First-principles data

| Formula | Case | Theory | Remark | Result |
|---|---|---|---|---|
| bare Mo(110) | one impact of a neutral 50 eV Ar atom, incident at 75° from the normal, on a line that passes 1.79 Å from Mo at the top and 1.24 Å from Mo at the top, slab at 0 K | r2SCAN molecular dynamics | the error in the total energy is over a tenth of the energy lost; one trajectory, not a mean | kinetic energy of the atoms remaining in or on the target in the last MD frame (223 fs) 0.46 eV; change in potential energy ΔU at the end of the trajectory, t = 223 fs 0.31 eV; dissipated energy E_diss from damping that mimics the surrounding solid (end of run, 223 fs) 0.30 eV |
| F-terminated Si(100)-(2×1) (one F per dimer atom) | one impact of a neutral 5 eV F atom, normal incidence at 0 K, aimed 0.1 Å off the highest Si, the path missing an F 1.5 Å above the top by 0.59 Å and a top-level Si by 0.10 Å | r2SCAN molecular dynamics | the total energy wasn't well conserved; one trajectory, not a mean | kinetic energy of the atoms remaining in or on the target in the last MD frame (486 fs) 3.51 eV; change in potential energy ΔU at the end of the trajectory, t = 486 fs -0.91 eV; dissipated energy E_diss from damping that mimics the surrounding solid (end of run, 486 fs) 2.56 eV |